Simulation summary

[DFT (r2SCAN)] a-In–Ga–Zn–O with cation ratio In:Ga:Zn = 3:1:2, O atom (bonded to 4 In; 2.83 Å from the defect) at interstitial H (charge -1; as H on metal; nearest metals In at 1.8 Å, In at 2.0 Å, In at 2.8 Å, In at 3.0 Å and In at 3.4 Å) (remark: not checked against measurements; a learned potential made the glass; usually not the lowest form at this charge; includes a lasting rearrangement of the glass; without the cell's charged background, about 0.2 eV higher per unit of positive charge; with the core hole its sign may differ): O 1s binding energy shift in the initial-state approximation, relative to the O mean in the pristine film = -0.25 eV, O 1s binding energy shift in the initial-state approximation, relative to the same atom without the defect = -0.13 eV
[DFT (r2SCAN)] amorphous InGaZnO4 of low density (5.24 g/cm³), O atom (bonded to 2 In and 1 Zn; to 2 In and 2 Zn without the defect; 3.72 Å from the defect) at an O vacancy holding two H (charge 0; as two H on metals; the missing O was bonded to 2 In and 2 Zn; nearest metals Zn at 2.1 Å, In at 2.2 Å, Zn at 2.6 Å, In at 3.2 Å and Ga at 3.4 Å) (remark: not checked against measurements; a learned potential made the glass; includes a lasting rearrangement of the glass; with the core hole its sign may differ): O 1s binding energy shift in the initial-state approximation, relative to the O mean in the pristine film = -0.04 eV, O 1s binding energy shift in the initial-state approximation, relative to the same atom without the defect = -0.53 eV
[DFT (r2SCAN)] a-In–Ga–Zn–O with cation ratio In:Ga:Zn = 1:2:1, O atom (of a hydroxyl; neighbours Ga at 1.85 Å (which has 4 O), In at 2.11 Å (6 O); H at 1.003 Å; 1.0 Å from the defect) at interstitial H (charge +1; as a hydroxyl; nearest metals Ga at 2.5 Å, Ga at 2.5 Å, In at 2.6 Å, Ga at 2.9 Å and Ga at 3.3 Å) (remark: not checked against measurements; a learned potential made the glass; without the cell's charged background, about 0.2 eV higher per unit of positive charge; with the core hole its sign may differ): O 1s binding energy shift in the initial-state approximation, relative to the O mean in the pristine film = 0.34 eV, O 1s binding energy shift in the initial-state approximation, relative to the same atom without the defect = 0.77 eV
[DFT (r2SCAN)] a-In–Ga–Zn–O with cation ratio In:Ga:Zn = 1:3:6, O atom (bonded to 1 Ga and 2 Zn; 2.73 Å from the defect) at an O vacancy holding one H (charge -1; as H on metal; the missing O was bonded to 1 Ga and 3 Zn; nearest metals Ga at 1.8 Å, Zn at 1.9 Å, Zn at 2.2 Å, Zn at 2.6 Å and Zn at 3.3 Å) (remark: not checked against measurements; a learned potential made the glass; metals trap two of the electrons, and in HSE06 such forms are almost never as stable as charge +1; without the cell's charged background, about 0.2 eV higher per unit of positive charge; with the core hole its sign may differ): O 1s binding energy shift in the initial-state approximation, relative to the O mean in the pristine film = 0.06 eV, O 1s binding energy shift in the initial-state approximation, relative to the same atom without the defect = 0.24 eV
[PBEsol on HSE06 geometries] Hf0.5Zr0.5O2/SiO2 on Si(001), model's only O atom bonded to two Hf and one Si in the amorphous SiO2 on the channel's lower face in a stack (remark: atoms' shifts narrowly missed their lab check; one small model of the interface; includes this model's interface dipole): initial-state O 1s binding-energy shift (relative to the mean line inside the amorphous SiO2 on the channel's upper face) = 0.41 eV
[DFT (r2SCAN)] a-In–Ga–Zn–O with cation ratio In:Ga:Zn = 1:3:2, O atom (bonded to 1 In, 1 Ga and 2 Zn; 2.86 Å from the defect) at interstitial H (charge -1; as H on metal; nearest metals In at 1.8 Å, Ga at 2.7 Å, Ga at 2.7 Å, Zn at 2.8 Å and Zn at 2.9 Å) (remark: not checked against measurements; a learned potential made the glass; usually not the lowest form at this charge; without the cell's charged background, about 0.2 eV higher per unit of positive charge; with the core hole its sign may differ): O 1s binding energy shift in the initial-state approximation, relative to the O mean in the pristine film = 0.60 eV, O 1s binding energy shift in the initial-state approximation, relative to the same atom without the defect = 0.00 eV
[DFT (r2SCAN)] a-In–Ga–Zn–O with cation ratio In:Ga:Zn = 4:2:3, O atom (bonded to 1 In and 2 Ga; 3.80 Å from the defect) at an O vacancy holding two H (charge +2; as one H on metal and a hydroxyl; the missing O was bonded to 2 In and 2 Ga; nearest metals Ga at 1.8 Å, Ga at 2.2 Å, In at 2.4 Å, In at 2.5 Å and Zn at 3.5 Å) (remark: not checked against measurements; a learned potential made the glass; without the cell's charged background, about 0.2 eV higher per unit of positive charge; with the core hole its sign may differ): O 1s binding energy shift in the initial-state approximation, relative to the O mean in the pristine film = -0.32 eV, O 1s binding energy shift in the initial-state approximation, relative to the same atom without the defect = 0.07 eV
[DFT (r2SCAN)] a-In–Ga–Zn–O with cation ratio In:Ga:Zn = 10:1:1, O atom (bonded to 4 In; 3.49 Å from the defect) at interstitial H (charge +1; as a hydroxyl; nearest metals In at 2.5 Å, In at 2.7 Å, Zn at 2.7 Å, In at 2.9 Å and In at 3.1 Å) (remark: not checked against measurements; a learned potential made the glass; without the cell's charged background, about 0.2 eV higher per unit of positive charge; with the core hole its sign may differ): O 1s binding energy shift in the initial-state approximation, relative to the O mean in the pristine film = 0.46 eV, O 1s binding energy shift in the initial-state approximation, relative to the same atom without the defect = 0.21 eV